First-principles data

We ran HSE06 hybrid DFT on neutral V_Hg (site 1 of 2) in Cd3Hg2Te5 [Cm] (30-atom cell) and found that its theoretical max. energy gap near EF is 0.994 eV and its theoretical energy of the lowest unoccupied state relative to the highest occupied state is 0.000 eV. When Bi2Cl7Tl [P-1] is calculated with HISS+SOC, the theoretical max. energy gap near EF is 3.933 eV and the theoretical energy of the lowest unoccupied state relative to the highest occupied state is 3.933 eV. As measured, SbI3 (R-3) has a band gap of 2.2 eV. When rhombohedral antimony triiodide is calculated with HSE06@PBE, the theoretical max. energy gap near EF is 2.728 eV and the theoretical energy of the lowest unoccupied state relative to the highest occupied state is 2.728 eV. We ran BLYP on a neutral As vacancy in AuSiAs [P1] (36-atom cell) and found that its theoretical max. energy gap near EF is 0.216 eV and its theoretical energy of the lowest unoccupied state relative to the highest occupied state is 0.000 eV. When Sr2Ag2SeTeF2 [P4mm] is calculated with HSE06 hybrid DFT, the theoretical max. energy gap near EF is 1.945 eV and the theoretical energy of the lowest unoccupied state relative to the highest occupied state is 1.945 eV. We ran DD-RSH-CAM on BaO8Si2Te [C2/m] and found that its theoretical max. energy gap near EF is 7.049 eV and its theoretical energy of the lowest unoccupied state relative to the highest occupied state is 7.049 eV. When undoped GaN (P63mc) is measured, the band gap is 3.45 eV (298 K, direct). We ran r2SCAN meta-GGA on Mo_Ga in rock-salt gallium(III) nitride (1 in 27) and found that its theoretical max. energy gap near EF is 0.856 eV and its theoretical energy of the lowest unoccupied state relative to the highest occupied state is 0.141 eV. Experimentally, undoped CdCu2S4Si (orthorhombic, Pmn21) has a band gap of 2.45 eV. We ran r2SCAN meta-GGA on O_S (site 1 of 3) in wurtz-stannite CdCu2S4Si (1 in 16) and found that its theoretical max. energy gap near EF is 1.401 eV and its theoretical energy of the lowest unoccupied state relative to the highest occupied state is 1.401 eV. We ran DD-RSH-CAM on S substituting for Te (next to 2 Cd and 2 Mg) in MgCd3Te4 [Amm2] (1 in 16) and found that its theoretical max. energy gap near EF is 2.123 eV and its theoretical energy of the lowest unoccupied state relative to the highest occupied state is 2.123 eV. We ran DFT-LDA on Mg2GaSbN4 [Pmn21] and found that its theoretical max. energy gap near EF is 1.479 eV and its theoretical energy of the lowest unoccupied state relative to the highest occupied state is 1.479 eV. When neutral Fe_La in FeLa2O6Sn [R-3] (40-atom cell) is calculated with GGA-PBEsol (remark: not the ground state), the theoretical max. energy gap near EF is 0.557 eV and the theoretical energy of the lowest unoccupied state relative to the highest occupied state is 0.140 eV. When a neutral O vacancy (site 1 of 4) in TiGe3O8 [P2/m] (48-atom cell) is calculated with DFT-LDA, the theoretical max. energy gap near EF is 1.050 eV and the theoretical energy of the lowest unoccupied state relative to the highest occupied state is 1.050 eV. We ran HSE06 hybrid DFT on MgCd2S2Se [Cm] and found that its theoretical max. energy gap near EF is 2.436 eV and its theoretical energy of the lowest unoccupied state relative to the highest occupied state is 2.436 eV. We ran r²SCAN50 on Cs3H5Pd [P4/mbm] and found that its theoretical max. energy gap near EF is 5.572 eV and its theoretical energy of the lowest unoccupied state relative to the highest occupied state is 5.572 eV. In the lab, undoped MgO (Fm-3m) shows a band gap of 7.8 eV (direct). When As_Mg in B1 magnesia (1 in 27) is calculated with HSE06 hybrid DFT, the theoretical max. energy gap near EF is 3.683 eV, the theoretical energy of the lowest unoccupied state relative to the highest occupied state is 0.626 eV, the M_tot per cell is 1 μ_B and the maximum site-projected spin moment is 0.375 μ_B. We ran HSE06 hybrid DFT on Sb substituting for Bi in Bi2O2Te [I4/mmm] (25% Sb) and found that its theoretical max. energy gap near EF is 0.426 eV and its theoretical energy of the lowest unoccupied state relative to the highest occupied state is 0.426 eV. We ran r2SCAN meta-GGA on AgO8W2Y [C2/m] and found that its theoretical max. energy gap near EF is 3.330 eV and its theoretical energy of the lowest unoccupied state relative to the highest occupied state is 3.330 eV. We ran HSE06 hybrid DFT on Sn_V in trirutile O6Ta2V (1 in 4) (remark: not the ground state) and found that its theoretical max. energy gap near EF is 1.028 eV, its theoretical energy of the lowest unoccupied state relative to the highest occupied state is 1.028 eV, its M_tot per cell is 9 μ_B and its maximum site-projected spin moment is 2.568 μ_B. We ran GGA-PBEsol on AuBr6K [P-1] and found that its theoretical max. energy gap near EF is 1.083 eV and its theoretical energy of the lowest unoccupied state relative to the highest occupied state is 1.083 eV. When a neutral O vacancy (next to 2 Zn) in Sr2ZnO3 [Immm] (30-atom cell) is calculated with r²SCAN+rVV10, the theoretical max. energy gap near EF is 0.810 eV and the theoretical energy of the lowest unoccupied state relative to the highest occupied state is 0.149 eV. When neutral V_H (site 1 of 2) in ClH3K4 [Cmmm] (48-atom cell) is calculated with HISS, the theoretical max. energy gap near EF is 2.907 eV, the theoretical energy of the lowest unoccupied state relative to the highest occupied state is 1.292 eV, the M_tot per cell is 1 μ_B and the maximum site-projected spin moment is 0.024 μ_B. We ran MGGAC on neutral Mo_S (site 2 of 2) in Mo2S2SeTe [R3m] (24-atom cell) and found that its theoretical max. energy gap near EF is 0.482 eV and its theoretical energy of the lowest unoccupied state relative to the highest occupied state is 0.000 eV. Experimentally, undoped Ag2CO3 (monoclinic, P21/m) has a band gap of 2.5 eV. We ran MS1 on Zn_Ag in silver(I) carbonate [P2_1/m] (1 in 12) and found that its theoretical max. energy gap near EF is 0.536 eV and its theoretical energy of the lowest unoccupied state relative to the highest occupied state is 0.000 eV. We ran RS-DDH on neutral V_Cs (6-fold site) in AgCs3F4 [Immm] (32-atom cell) and found that its theoretical max. energy gap near EF is 4.224 eV, its theoretical energy of the lowest unoccupied state relative to the highest occupied state is 0.574 eV, its M_tot per cell is 1 μ_B and its maximum site-projected spin moment is 0.236 μ_B. We ran HSE06 hybrid DFT on S_F (site 1 of 3) in BBaF3O [P2_1/c] (1 in 24) and found that its theoretical max. energy gap near EF is 4.751 eV, its theoretical energy of the lowest unoccupied state relative to the highest occupied state is 2.047 eV, its M_tot per cell is 1 μ_B and its maximum site-projected spin moment is 0.463 μ_B. When KCuS [P63/mmc] is calculated with WC, the theoretical max. energy gap near EF is 0.444 eV and the theoretical energy of the lowest unoccupied state relative to the highest occupied state is 0.444 eV. We ran HSE06+D3(BJ) on HfPt2S6 [R-3] and found that its theoretical max. energy gap near EF is 2.191 eV and its theoretical energy of the lowest unoccupied state relative to the highest occupied state is 2.191 eV. We ran GGA-PBEsol on neutral V_Te (next to 1 Cd and 3 Zn) in Cd3S4Te2Zn3 [Cm] (36-atom cell) and found that its theoretical max. energy gap near EF is 0.708 eV and its theoretical energy of the lowest unoccupied state relative to the highest occupied state is 0.708 eV. Experiment gives Zn2SiO4 (willemite, R-3) a band gap of 5.4 eV. We ran RS-DDH on zinc silicate-II and found that its theoretical max. energy gap near EF is 5.745 eV and its theoretical energy of the lowest unoccupied state relative to the highest occupied state is 5.745 eV. When neutral V_Te in Ca4SeTe3 [Pm-3m] (32-atom cell) is calculated with evGW@r²SCAN (remark: doubtful), the theoretical max. energy gap near EF is 1.890 eV. When a neutral I vacancy (site 1 of 6) in InAlI4 [P21/m] (24-atom cell) is calculated with HSEsol, the theoretical max. energy gap near EF is 1.163 eV, the theoretical energy of the lowest unoccupied state relative to the highest occupied state is 1.163 eV, the M_tot per cell is 1 μ_B and the maximum site-projected spin moment is 0.215 μ_B. We ran r2SCAN meta-GGA on tetragonal silicon disulfide [I-42d] and found that its theoretical max. energy gap near EF is 3.534 eV and its theoretical energy of the lowest unoccupied state relative to the highest occupied state is 3.534 eV.